DFT results

Within DFT-r2SCAN, a sheet of TaMo3Se8 is found to have a DOS within ~0.4 eV of E_F of 0.317 states/eV per atom.
Within DFT-PBE, a neutral vacancy on the W sublattice (next to 2 Ge and 4 Si) in W2SiGe (Pmm2) (32-atom cell) is found to have a DOS within ~0.4 eV of E_F of 0.465 states/eV per atom.